Computed values

| crystal | symmetry | functional | result |
|---|---|---|---|
| NaEuBO3 | C2/m | DFT (r2SCAN) | average Bader volume of Na 7.4 Å³; average Bader volume of Eu 18.1 Å³; average Bader volume of B 1.7 Å³; average Bader volume of O 15.1 Å³ |
| Nb3MoRu2 | Cmmm, no. 65 | DFT (r2SCAN) | average Bader volume of Nb 13.7 Å³; average Bader volume of Mo 17.2 Å³; average Bader volume of Ru 18.9 Å³ |
| Y2Rh6Si | Fm-3m, no. 225 | DFT (r2SCAN) | average Bader volume of Y 13.6 Å³; average Bader volume of Rh 18.8 Å³; average Bader volume of Si 7.8 Å³ |
| TaNbNiPd | P4mm, no. 99 | DFT (r2SCAN) | average Bader volume of Ta 15.5 Å³; average Bader volume of Nb 15.1 Å³; average Bader volume of Ni 13.5 Å³; average Bader volume of Pd 17.6 Å³ |
| SrNi2Ge2 | P4/nmm, no. 129 | DFT (r2SCAN) | average Bader volume of Sr 17.1 Å³; average Bader volume of Ni 15.4 Å³; average Bader volume of Ge 19.2 Å³ |
| Ba8Au2In3 | Cmmm | DFT (r2SCAN) | average Bader volume of Ba 35.6 Å³; average Bader volume of Au 49.5 Å³; average Bader volume of In 52.4 Å³ |
| Fe2VS3 | P21/m, no. 11 | r2SCAN+rVV10 | average Bader volume of Fe 11.6 Å³; average Bader volume of V 9.8 Å³; average Bader volume of S 24.5 Å³ |
| CuMg2AlSe4 | I-42m, no. 121 | DFT (r2SCAN) | average Bader volume of Cu 16.2 Å³; average Bader volume of Mg 6.8 Å³; average Bader volume of Al 6.4 Å³; average Bader volume of Se 38.8 Å³ |
| C20H40CuN6O6 | P-1, no. 2 | r2SCAN+rVV10 | average Bader volume of N 8.3 Å³; average Bader volume of H 5.9 Å³; average Bader volume of Cu 10.0 Å³; average Bader volume of C 7.6 Å³; average Bader volume of O 15.8 Å³ |
| Si(SO4)2 | C2/m | r2SCAN+rVV10 | average Bader volume of Si 2.6 Å³; average Bader volume of S 3.7 Å³; average Bader volume of O 14.9 Å³ |
| ScAl2Ge | I4/mmm, no. 139 | DFT (r2SCAN) | average Bader volume of Sc 11.2 Å³; average Bader volume of Al 17.5 Å³; average Bader volume of Ge 23.2 Å³ |
| Tl2ThI2Br4 | C2/m, no. 12 | r2SCAN+rVV10 | average Bader volume of Tl 34.4 Å³; average Bader volume of Th 21.5 Å³; average Bader volume of I 48.3 Å³; average Bader volume of Br 38.7 Å³ |
| SrZn5 | Cmcm, no. 63 | DFT (r2SCAN) | average Bader volume of Sr 20.3 Å³; average Bader volume of Zn 18.4 Å³ |
| C18H13BF2N2O3 | P-1, no. 2 | r2SCAN+rVV10 | average Bader volume of C 9.9 Å³; average Bader volume of H 5.9 Å³; average Bader volume of B 1.2 Å³; average Bader volume of O 17.1 Å³; average Bader volume of N 12.0 Å³; average Bader volume of F 15.4 Å³ |
| C8H4N8Tl2 | C2/c, no. 15 | r2SCAN+rVV10 | average Bader volume of Tl 28.5 Å³; average Bader volume of C 9.8 Å³; average Bader volume of N 12.9 Å³; average Bader volume of H 6.4 Å³ |
| Rb2AgCrSe4 | Fddd, no. 70 | r2SCAN+rVV10 | average Bader volume of Rb 28.1 Å³; average Bader volume of Ag 22.6 Å³; average Bader volume of Cr 11.2 Å³; average Bader volume of Se 37.0 Å³ |